Compound & System & Functional & Remark & Result \\
\hline
amorphous SiBCN with 8% H (modelled as Si28B24N54C8H10) & reaction Si-N + H2 → Si-H + H-N of one molecule with one Si-N bond, at one 1.82 Å bond picked for a low transition state, with the attacked Si bonded to 4 N, and the leaving N to 1 B and 2 Si at angles of 78° and 136° to the bond & r²SCAN+rVV10 & this method missed its lab check on reaction energies; the glass is a bond-switching model; other bonds change too; this glass's gap and easiest reactions may be those of defects; the molecule splits at another bond first & ΔrG at 25 °C and gas partial pressures of 1 bar each 1.01 eV; ΔrG at 400 °C and gas partial pressures of 1 bar each 1.55 eV; ΔrG at 900 °C and gas partial pressures of 1 bar each 2.30 eV \\
Si2N2O glass & reaction Si-N + NH3 → Si-NH2 + H-N of one molecule with one Si-N bond, local geometry of one bond selected for a low transition state: length 1.79 Å, Si–N–Si angles involving it 93° and 156°, 4 N nearest neighbours at the attacked Si, 3 Si at the leaving N & r²SCAN+rVV10 & this method missed its lab check on reaction energies; a learned potential made the glass & ΔrG at 25 °C and gas partial pressures of 1 bar each -0.06 eV; ΔrG at 400 °C and gas partial pressures of 1 bar each 0.54 eV; ΔrG at 900 °C and gas partial pressures of 1 bar each 1.30 eV \\
amorphous phosphosilicate with a 1:8 phosphorus-to-silicon atom ratio (represented by Si32P4O74) & reaction Si-O + HF → Si-F + H-O of one molecule with one Si-O bond, at a typical Si–O–Si linkage of 148°, breaking bond 1.62 Å, target Si bonded to 4 O, leaving O to 2 Si & r²SCAN+rVV10 & this method missed its lab check on reaction energies; the glass is a bond-switching model & ΔrG at 25 °C and gas partial pressures of 1 bar each 0.61 eV; ΔrG at 400 °C and gas partial pressures of 1 bar each 1.17 eV; ΔrG at 900 °C and gas partial pressures of 1 bar each 1.89 eV \\
SiCO glass without hydrogen (carbon content 9 at.%, represented by Si42C10O64) & reaction Si-C + HF → Si-F + H-C of one molecule with one Si-C bond, reaction at Si having 2 Si–O and 2 Si–C bonds, cleaving a representative 1.89 Å bond to C that is 4-fold coordinated by Si at 82°, 112° and 120° to the cleaved bond & r²SCAN+rVV10 & this method missed its lab check on reaction energies; the glass is a bond-switching model & ΔrG at 25 °C and gas partial pressures of 1 bar each 0.17 eV; ΔrG at 400 °C and gas partial pressures of 1 bar each 0.78 eV; ΔrG at 900 °C and gas partial pressures of 1 bar each 1.57 eV \\
SiOₓ (amorphous, x = 1.75, cell formula Si40O70) & reaction Si-Si + H2O → Si-OH + H-Si of one molecule with one Si-Si bond, at one 2.32 Å bond picked for a low transition state and as typical, with the attacked Si bonded to 3 O and 1 Si, and the leaving Si to 3 O and 1 Si at angles of 103°, 111° and 119° to the bond & r²SCAN+rVV10 & this method missed its lab check on reaction energies; the glass is a bond-switching model; other bonds change too & ΔrG at 25 °C and gas partial pressures of 1 bar each 0.09 eV; ΔrG at 400 °C and gas partial pressures of 1 bar each 0.76 eV; ΔrG at 900 °C and gas partial pressures of 1 bar each 1.63 eV \\
ZrO2 glass & reaction Zr-O + NH3 → Zr-NH2 + H-O of one molecule with one Zr-O bond, scission of a representative 2.04 Å bond, with 6 O around the attacked zirconium and 3 Zr around the leaving oxygen, whose other bonds lie 106° and 142° from it & r²SCAN+rVV10 & this method missed its lab check on reaction energies; a learned potential made the glass; other bonds change too; the search is unsure in glasses with a metal; the molecule splits at another bond first; the attacked bond doesn't fully break & ΔrG at 25 °C and gas partial pressures of 1 bar each 2.37 eV; ΔrG at 400 °C and gas partial pressures of 1 bar each 3.02 eV; ΔrG at 900 °C and gas partial pressures of 1 bar each 3.84 eV \\
amorphous Al2O3 & reaction Al-O + H2O → Al-OH + H-O of one molecule with one Al-O bond, at one 1.79 Å bond picked as typical, with the attacked Al bonded to 4 O, and the leaving O to 3 Al at angles of 125° and 134° to the bond & r²SCAN+rVV10 & this method missed its lab check on reaction energies; a learned potential made the glass; other bonds change too; the search is unsure in glasses with a metal; the attacked bond doesn't fully break & ΔrG at 25 °C and gas partial pressures of 1 bar each 1.03 eV; ΔrG at 400 °C and gas partial pressures of 1 bar each 1.71 eV; ΔrG at 900 °C and gas partial pressures of 1 bar each 2.58 eV \\
Si32C16O48H32 supercell representing OSG (SiCOH) with one CH2 bridge per three oxygen bridges & reaction Si-O + H2 → Si-H + H-O of one molecule with one Si-O bond, scission of one 1.62 Å bond chosen for its low-energy product, with 4 O around the attacked silicon and 2 Si subtending 162° at the leaving oxygen & r²SCAN+rVV10 & this method missed its lab check on reaction energies; the glass is a bond-switching model & ΔrG at 25 °C and gas partial pressures of 1 bar each 1.37 eV; ΔrG at 400 °C and gas partial pressures of 1 bar each 1.85 eV; ΔrG at 900 °C and gas partial pressures of 1 bar each 2.49 eV \\
amorphous silicon oxyfluoride (SiOF) whose F atomic fraction is 7% (represented by Si36F8O68) & reaction Si-F + HF → Si-F + HF of one molecule with one Si-F bond, scissile bond 1.59 Å, one site picked for low product energy, Si reaction center bound to 1 F and 3 O, departing F bound to 1 Si & r²SCAN+rVV10 & this method missed its lab check on reaction energies; the glass is a bond-switching model; an exchange, so it measures only a rearrangement of the glass & reaction free energy ΔG (T = 25 °C, p = 1 bar for each gas, byproduct desorbed into the gas) 0.00 eV; reaction free energy ΔG (T = 400 °C, p = 1 bar for each gas, byproduct desorbed into the gas) 0.00 eV; reaction free energy ΔG (T = 900 °C, p = 1 bar for each gas, byproduct desorbed into the gas) 0.00 eV \\
hydrogenated amorphous silicon, with 10% H (modelled as H12Si108) & reaction Si-H + HF → Si-F + H2 of one molecule with one Si-H bond, at one 1.49 Å bond picked for a low transition state, with the attacked Si bonded to H at 1.49, H at 1.49, Si at 2.30 and Si at 2.30 Å, and the leaving H to Si at 1.49 Å, the 2nd of 2 such & r²SCAN+rVV10 & this method missed its lab check on reaction energies; a learned potential made the glass; some cells of the glass have a lower form & reaction free energy ΔG (T = 25 °C, p = 1 bar for each gas, byproduct desorbed into the gas) -1.06 eV; reaction free energy ΔG (T = 400 °C, p = 1 bar for each gas, byproduct desorbed into the gas) -0.98 eV; reaction free energy ΔG (T = 900 °C, p = 1 bar for each gas, byproduct desorbed into the gas) -0.90 eV \\
Na2Si2O5 glass & reaction Si-O + H2O → Si-OH + H-O of one molecule with one Si-O bond, local geometry of one site picked for a low-energy final state: 1.67 Å bond from the attacked Si (4 O ligands) to the leaving O (bound to 2 Si and 1 Na, angles to the bond 92° and 150°) & r²SCAN+rVV10 & this method missed its lab check on reaction energies; a learned potential made the glass; other bonds change too; the search is unsure in glasses with a metal & ΔrG at 25 °C and gas partial pressures of 1 bar each -0.87 eV; ΔrG at 400 °C and gas partial pressures of 1 bar each -0.22 eV; ΔrG at 900 °C and gas partial pressures of 1 bar each 0.60 eV \\
AlN glass & reaction Al-N + H2 → Al-H + H-N of one molecule with one Al-N bond, one 2.04 Å bond, chosen for its low-lying saddle point, between the attacked Al (bonded to 4 N) and the leaving N (bonded to 4 Al, at 87°, 114° and 116° to the bond) & r²SCAN+rVV10 & this method missed its lab check on reaction energies; a learned potential made the glass; the search is unsure in glasses with a metal & ΔrG at 25 °C and gas partial pressures of 1 bar each 0.74 eV; ΔrG at 400 °C and gas partial pressures of 1 bar each 1.24 eV; ΔrG at 900 °C and gas partial pressures of 1 bar each 1.92 eV \\
GeO2 glass & reaction Ge-O + H2 → Ge-H + H-O of one molecule with one Ge-O bond, at a typical Ge–O–Ge linkage of 132°, breaking bond 1.75 Å, target Ge bonded to 4 O, leaving O to 2 Ge & r²SCAN+rVV10 & this method missed its lab check on reaction energies; a learned potential made the glass; reducing the cations instead may be far more favourable & ΔrG at 25 °C and gas partial pressures of 1 bar each 0.97 eV; ΔrG at 400 °C and gas partial pressures of 1 bar each 1.45 eV; ΔrG at 900 °C and gas partial pressures of 1 bar each 2.10 eV \\
Si3N4 glass & reaction Si-N + H2S → Si-SH + H-N of one molecule with one Si-N bond, scission of a representative 1.74 Å bond, with 4 N around the attacked silicon and 3 Si around the leaving nitrogen, whose other bonds lie 109° and 130° from it & r²SCAN+rVV10 & this method missed its lab check on reaction energies; a learned potential made the glass; other bonds change too; the attacked bond doesn't fully break & ΔrG at 25 °C and gas partial pressures of 1 bar each 3.37 eV; ΔrG at 400 °C and gas partial pressures of 1 bar each 4.06 eV; ΔrG at 900 °C and gas partial pressures of 1 bar each 4.95 eV \\
methylated silica glass (SiCOH) with three Si atoms for every two methyl groups (simulation cell Si27C18O45H54) & reaction Si-CH3 + HBr → Si-Br + CH4 of one molecule with one Si-CH3 bond, 1.85 Å bond selected for a low-energy activated complex, first shell of 3 O and 1 C for the attacked Si, 3 H and 1 Si for the leaving C, Si–C–neighbor angles 110°, 111°, 112° & r²SCAN+rVV10 & this method missed its lab check on reaction energies; the glass is a bond-switching model & reaction free energy ΔG (T = 25 °C, p = 1 bar for each gas, byproduct desorbed into the gas) -0.97 eV; reaction free energy ΔG (T = 400 °C, p = 1 bar for each gas, byproduct desorbed into the gas) -0.93 eV; reaction free energy ΔG (T = 900 °C, p = 1 bar for each gas, byproduct desorbed into the gas) -0.84 eV \\
a-SiCN:H with 39 at.% H (modeled as Si36N22C28H54) & reaction Si-CH3 + CH3OH → Si-OCH3 + CH4 of one molecule with one Si-CH3 bond, one site picked for a low product, d(Si–C) = 1.86 Å, CN(attacked Si) = 1 H + 2 N + 1 C, CN(leaving C) = 3 H + 1 Si, angles at C = 105°, 107° and 120° to this bond & r²SCAN+rVV10 & this method missed its lab check on reaction energies; the glass is a bond-switching model & reaction free energy ΔG (T = 25 °C, p = 1 bar for each gas, byproduct desorbed into the gas) -1.50 eV; reaction free energy ΔG (T = 400 °C, p = 1 bar for each gas, byproduct desorbed into the gas) -1.42 eV; reaction free energy ΔG (T = 900 °C, p = 1 bar for each gas, byproduct desorbed into the gas) -1.31 eV \\
SiO2 glass of ordinary density modelled by the bond-switching method & reaction Si-O + H2O → Si-OH + H-O of one molecule with one Si-O bond, at a typical Si–O–Si linkage of 166°, breaking bond 1.61 Å, target Si bonded to 4 O, leaving O to 2 Si & r²SCAN+rVV10 & this method missed its lab check on reaction energies; the glass is a bond-switching model; other bonds change too; the attacked bond doesn't fully break & ΔrG at 25 °C and gas partial pressures of 1 bar each 0.95 eV; ΔrG at 400 °C and gas partial pressures of 1 bar each 1.58 eV; ΔrG at 900 °C and gas partial pressures of 1 bar each 2.38 eV \\
amorphous SiOCN with 11% H (modelled as Si40O40N18C10H14) & reaction Si-C + H2O → Si-OH + H-C of one molecule with one Si-C bond, at one 1.88 Å bond picked as typical, with the attacked Si bonded to 2 O, 1 N and 1 C, and the leaving C to 4 Si at angles of 105°, 111° and 122° to the bond & r²SCAN+rVV10 & this method missed its lab check on reaction energies; the glass is a bond-switching model; other bonds change too & ΔrG at 25 °C and gas partial pressures of 1 bar each 0.38 eV; ΔrG at 400 °C and gas partial pressures of 1 bar each 1.05 eV; ΔrG at 900 °C and gas partial pressures of 1 bar each 1.92 eV \\
HfSiO4 glass & reaction Hf-O + H2 → Hf-H + H-O of one molecule with one Hf-O bond, scission of a representative 2.06 Å bond, with 6 O around the attacked hafnium and 3 Hf around the leaving oxygen, whose other bonds lie 111° and 115° from it & r²SCAN+rVV10 & this method missed its lab check on reaction energies; a learned potential made the glass; other bonds change too; the search is unsure in glasses with a metal; the attacked bond doesn't fully break & ΔrG at 25 °C and gas partial pressures of 1 bar each 1.76 eV; ΔrG at 400 °C and gas partial pressures of 1 bar each 2.26 eV; ΔrG at 900 °C and gas partial pressures of 1 bar each 2.93 eV \\
Al3O3N glass & reaction Al-O + H2O → Al-OH + H-O of one molecule with one Al-O bond, one 1.85 Å bond picked for low TS energy and forming Al–O–Al angles of 132° and 139°, with 4 O and 1 N on the attacked Al and 3 Al on the leaving O & r²SCAN+rVV10 & this method missed its lab check on reaction energies; a learned potential made the glass; other bonds change too; the search is unsure in glasses with a metal & ΔrG at 25 °C and gas partial pressures of 1 bar each 0.02 eV; ΔrG at 400 °C and gas partial pressures of 1 bar each 0.69 eV; ΔrG at 900 °C and gas partial pressures of 1 bar each 1.54 eV \\
HfO2 glass & reaction Hf-O + NH3 → Hf-NH2 + H-O of one molecule with one Hf-O bond, one 3.55 Å bond, chosen for its low-lying saddle point, between the attacked Hf (bonded to 6 O) and the leaving O (bonded to 3 Hf, at 85°, 95° and 126° to the bond) & r²SCAN+rVV10 & this method missed its lab check on reaction energies; a learned potential made the glass; other bonds change too; the search is unsure in glasses with a metal; the attacked bond doesn't fully break; counted from a lower form of the glass & ΔrG at 25 °C and gas partial pressures of 1 bar each 0.87 eV; ΔrG at 400 °C and gas partial pressures of 1 bar each 1.52 eV; ΔrG at 900 °C and gas partial pressures of 1 bar each 2.36 eV \\
BPSG with an atomic ratio B:P:Si = 3:2:14 (modeled as Si28B6P4O75) & reaction B-O + H2O → B-OH + H-O of one molecule with one B-O bond, single site picked for low TS energy, d(B–O) = 1.36 Å, attacked B coordination 3 O, leaving O coordination 1 B + 1 Si, ∠B–O–Si = 160° & r²SCAN+rVV10 & this method missed its lab check on reaction energies; the glass is a bond-switching model & ΔrG at 25 °C and gas partial pressures of 1 bar each -0.18 eV; ΔrG at 400 °C and gas partial pressures of 1 bar each 0.44 eV; ΔrG at 900 °C and gas partial pressures of 1 bar each 1.24 eV \\
Si4O5N2 glass & reaction Si-N + HF → Si-F + H-N of one molecule with one Si-N bond, a single 1.73 Å bond taken as typical, Si under attack has 2 Si–O and 2 Si–N bonds, leaving N bridges 3 Si with angles of 131° and 131° to the attacked bond & r²SCAN+rVV10 & this method missed its lab check on reaction energies; a learned potential made the glass; the attacked bond doesn't fully break & ΔrG at 25 °C and gas partial pressures of 1 bar each 0.24 eV; ΔrG at 400 °C and gas partial pressures of 1 bar each 0.84 eV; ΔrG at 900 °C and gas partial pressures of 1 bar each 1.61 eV \\
OH-containing amorphous SiO2 (OH/Si molar ratio 1/6, cell composition Si36O75H6) & reaction Si-O + NH3 → Si-NH2 + H-O of one molecule with one Si-O bond, at a typical Si–O–Si linkage of 137°, breaking bond 1.62 Å, target Si bonded to 4 O, leaving O to 2 Si & r²SCAN+rVV10 & this method missed its lab check on reaction energies; the glass is a bond-switching model & ΔrG at 25 °C and gas partial pressures of 1 bar each 1.23 eV; ΔrG at 400 °C and gas partial pressures of 1 bar each 1.83 eV; ΔrG at 900 °C and gas partial pressures of 1 bar each 2.58 eV \\